Compound  Symmetry  Functional  E_form [eV atom⁻¹]
Be3Cr2F12  R-3  r2SCAN+U+rVV10  -3.25
Mn3Fe2RuAs3  Amm2  DFT (PBE)  -0.17